Calculated properties

Cs2InCrI5Cl (#107) by MACE-MPA-0 (machine-learned potential) (remark: not the ground state; doubtful: the cell and its end members may not have kept one structure) -> ΔE_mix vs. Fm-3m Cs2InCrCl6 and Fm-3m Cs2InCrI6 3.216 meV atom⁻¹
Cs2InCrI2Cl4 (I4/mmm) by HISS (remark: doubtful: it includes the strain energy of another functional's geometry) -> ΔE_mix vs. Fm-3m Cs2InCrCl6 and Fm-3m Cs2InCrI6 22.52 meV atom⁻¹